Simulation summary

Ti2ZrC in C2/m
functional: HSE
lowest optical phonon frequency at Γ (imaginary shown as negative): -45.09 cm^-1

TiRh7 in Fm-3m, +3% biaxial strain in the (001) plane
functional: r²SCAN
lowest optical phonon frequency at Γ (imaginary shown as negative): 95.03 cm^-1

MgCu2In2S5 in Cm
functional: PET-OMAD-S+D3(BJ) (machine-learned potential)
lowest optical phonon frequency at Γ (imaginary shown as negative): 40.92 cm^-1

VFe4AlSn2 in R-3m
functional: r²SCAN
lowest optical phonon frequency at Γ (imaginary shown as negative): 130.9 cm^-1

LaPdGa3 in I4mm
functional: MACE-MPA-0 (machine-learned potential)
lowest optical phonon frequency at Γ (imaginary shown as negative): 70.12 cm^-1

Ni4NbV3 in I4/mmm
functional: HSE
lowest optical phonon frequency at Γ (imaginary shown as negative): 53.70 cm^-1

MgHg3S2Se2 in R3m
functional: r²SCAN
lowest optical phonon frequency at Γ (imaginary shown as negative): 18.30 cm^-1

InGa2P2As in I-4m2, at 0.5 GPa
functional: PET-MAD-S 1.6 (machine-learned potential)
lowest optical phonon frequency at Γ (imaginary shown as negative): 73.41 cm^-1
lattice thermal conductivity (κxx + κyy + κzz)/3 at 300 K: 31.50 W/mK
in-plane (⊥ c) lattice thermal conductivity at 300 K: 34.34 W/mK
lattice thermal conductivity (κxx + κyy + κzz)/3 at 300 K with one isotope per element: 32.12 W/mK

AlIn3GeO8 in Cm
functional: GGA-PBEsol
lowest optical phonon frequency at Γ (imaginary shown as negative): 46.41 cm^-1
mean electronic dielectric constant ε∞: 4.428
mean long-wavelength refractive index: 2.104

ZrTiZn4 in F-43m, +2.25% biaxial strain in the (001) plane, other dimensions held
functional: PET-OMat-S (machine-learned potential)
lowest optical phonon frequency at Γ (imaginary shown as negative): 88.60 cm^-1

La6MnZnN2 in I4/mmm, +2.4% biaxial strain in the (110) plane
functional: GGA-PBEsol
lowest optical phonon frequency at Γ (imaginary shown as negative): 27.60 cm^-1

Sr2CN2F2 in P-3m1, +1% uniaxial strain along [1-100]
functional: optPBE-vdW
lowest optical phonon frequency at Γ (imaginary shown as negative): 66.87 cm^-1

Pb5SnS4Se2 in P-3m1, +2.4% biaxial strain in the (11-20) plane, other dimensions held
functional: SevenNet-l3i5 (machine-learned potential)
lowest optical phonon frequency at Γ (imaginary shown as negative): -77.14 cm^-1

InAl3AsSb3 in R3m, on the lattice of InAl3PSb3
functional: HSE
lowest optical phonon frequency at Γ (imaginary shown as negative): 55.48 cm^-1

Ba2GaAl in R3m, +1.5% biaxial strain in the (0001) plane
functional: HSE
lowest optical phonon frequency at Γ (imaginary shown as negative): 52.56 cm^-1

AgCu2SbTe4 in I-42m, +0.75% biaxial strain in the (110) plane
functional: MACE-MPA-0 (machine-learned potential)
lowest optical phonon frequency at Γ (imaginary shown as negative): 40.40 cm^-1

ZnPt2In in Pmm2
functional: SevenNet-0 (machine-learned potential)
lowest optical phonon frequency at Γ (imaginary shown as negative): 53.53 cm^-1

TaAs2 in P6422
functional: r²SCAN
lowest optical phonon frequency at Γ (imaginary shown as negative): 45.31 cm^-1

Ca2MgTe3 in P-3m1
functional: SevenNet-0 (machine-learned potential)
lowest optical phonon frequency at Γ (imaginary shown as negative): 58.40 cm^-1

Ca4Po3Te in Pm-3m, +3.6% biaxial strain in the (001) plane
functional: r²SCAN
lowest optical phonon frequency at Γ (imaginary shown as negative): 41.92 cm^-1
mean electronic dielectric constant ε∞: 6.401
mean long-wavelength refractive index: 2.530

HfCuSi2 in P4/nmm, -2.4% biaxial strain in the (001) plane
functional: HSE
lowest optical phonon frequency at Γ (imaginary shown as negative): 110.2 cm^-1

BaRh2Zn in R-3m
functional: PET-OMAD-S (machine-learned potential)
lowest optical phonon frequency at Γ (imaginary shown as negative): 40.59 cm^-1

AgCu2I4 in P-42m, +2.4% biaxial strain in the (001) plane, other dimensions held
functional: GGA-PBEsol
lowest optical phonon frequency at Γ (imaginary shown as negative): 43.89 cm^-1

Sn2PtS3Se3 in P3m1
functional: SevenNet-l3i5+D3(BJ) (machine-learned potential)
lowest optical phonon frequency at Γ (imaginary shown as negative): 28.05 cm^-1

tetragonal VIr, +1% biaxial strain in the (100) plane
functional: GGA-PBEsol
lowest optical phonon frequency at Γ (imaginary shown as negative): 173.0 cm^-1

LaPdMnGe2 in I-4m2, at 20 GPa
functional: GGA-PBEsol
lowest optical phonon frequency at Γ (imaginary shown as negative): 104.6 cm^-1

ZrSn3S7Se in P3m1, +1.12% shear strain between [11-20] and [1-100]
functional: HSE06+D3(BJ)
lowest optical phonon frequency at Γ (imaginary shown as negative): 22.34 cm^-1

MgCdHg2Se4 in I-42m
functional: PET-OMAD-S+D3(BJ) (machine-learned potential)
lowest optical phonon frequency at Γ (imaginary shown as negative): 14.09 cm^-1

CdZn4O5 in R3m, +3% biaxial strain in the (0001) plane
functional: GGA-PBEsol
lowest optical phonon frequency at Γ (imaginary shown as negative): 39.72 cm^-1

TaIr in I41/amd
functional: HISS
lowest optical phonon frequency at Γ (imaginary shown as negative): 117.3 cm^-1

rock-salt PbTe in Fm-3m, +3.6% uniaxial strain along [111], other dimensions held
functional: SG4
lowest optical phonon frequency at Γ (imaginary shown as negative): 27.38 cm^-1

Ta2Nb2AsN3 in Pmm2, -0.8% biaxial strain in the (001) plane
functional: GGA-PBEsol
lowest optical phonon frequency at Γ (imaginary shown as negative): 78.81 cm^-1